YNaSSe (Cmmm) by evGW0@PBEsol -> calculated VBM–CBM gap 3.15 eV
rubidium copper iodide Rb3CuI2 (Immm), (001) in-plane biaxial strain of +0.5% by SG4 -> calculated VBM–CBM gap 2.32 eV
barium lead hafnium oxide BaPbHf2O6 (Imm2) by DD-r2SCANH -> calculated VBM–CBM gap 5.48 eV
zirconium niobium titanium silicide Zr2NbTiSi4 (Pm) by HISS+SOC -> calculated VBM–CBM gap 0.00 eV
SrLa2Te2F4 (I4/mmm), lattice fixed to that of SrLa2Se2F4 by DFT-PBEsol -> calculated VBM–CBM gap 0.30 eV
ScTiCuGa (P4mm) by DFT-r2SCAN -> calculated VBM–CBM gap 0.00 eV
AlNO4 (P21) by DFT-HSE06 -> calculated VBM–CBM gap 7.75 eV
MoW3 (Immm) by HSEsol -> calculated VBM–CBM gap 0.00 eV
titanium lead germanide Ti8PbGe3 (Imm2) by DFT (LDA) -> calculated VBM–CBM gap 0.00 eV
CaMgAu2Ga intermetallic (F222) by HSEsol -> calculated VBM–CBM gap 0.00 eV
InAl3N3P (Pm) by DFT-HSE06 -> calculated VBM–CBM gap 0.72 eV
vanadium ruthenium oxide VRu3O8 (Immm) by DFT-HSE06 -> calculated VBM–CBM gap 0.00 eV
strontium platinum oxide SrPtO3 (P63mc), lattice fixed to that of SrNiO3 by DFT-HSE06 -> calculated VBM–CBM gap 1.91 eV
strontium gold palladium germanide SrAu2PdGe (Imm2) by DFT-PBEsol -> calculated VBM–CBM gap 0.00 eV
lanthanum bismuth gallium oxide LaBiGa2O6 (Imm2) by RS-DDH+SOC -> calculated VBM–CBM gap 3.94 eV
Zn2AlBiO6 (R3) by DFT-HSE06 -> calculated VBM–CBM gap 2.70 eV